{"compound": "HfSnS2Se2", "space_group": "Cm", "system": "+2.4% biaxial strain in the (001) plane", "method": "DFT-PBEsol", "cell volume per atom [A^3/atom]": 25.2}
{"compound": "CrTaO4", "space_group": "Cmmm", "system": "-2% biaxial strain in the (001) plane", "method": "hybrid DFT (HSE06)", "magnetization M [μB per atom]": 0.50}
{"compound": "orthorhombic CaCl2", "space_group": "Pnnm", "method": "DFT-PBEsol", "remark": "without LO-TO splitting", "highest phonon wavenumber at q = 0 (without LO–TO splitting) [cm⁻¹]": 246}
{"compound": "Pb2HfZrO6", "space_group": "P4/mmm", "system": "under 12 GPa", "method": "MACE-MPA-0 (machine-learned potential)", "remark": "without LO-TO splitting", "highest phonon wavenumber at q = 0 (without LO–TO splitting) [cm⁻¹]": 823}
{"compound": "ordered Ge0.3125Si0.6875", "space_group": "Pm", "system": "+2% (010) biaxial strain, out-of-plane dimension fixed", "method": "DFT-PBE", "ΔE vs. the undeformed cell [meV/atom]": 9.978, "mean in-plane normal stress in the tension-positive convention [GPa]": 3.706}
{"compound": "Ti2S2SeTe", "space_group": "P3m1", "system": "lattice parameters set to Sn2S2SeTe values", "method": "PBE+D3(BJ)", "average nearest-neighbour interatomic distance [Å]": 2.561, "average of the 6 shortest interatomic distances from the Ti site [Å]": 2.610}
{"compound": "Y4Bi3Sb", "space_group": "Pm-3m", "system": "+1.5% shear strain between [110] and [001]", "method": "MACE-MPA-0 (machine-learned potential)", "ΔE vs. the undeformed cell [meV/atom]": 0.483, "shear component of the stress tensor [GPa]": 0.328}
{"compound": "KBiHf2O6", "space_group": "Amm2", "system": "starting from the Amm2 structure", "method": "MACE-MPA-0 (machine-learned potential)", "E_f [eV/atom]": -2.85}